DFT results

Task: estimate the RPA@r2SCAN result for WMo4Ta (Amm2).
Answer: alloy formation enthalpy from the Cmmm parent compounds Ta5W and Mo5W -83.87 meV per atom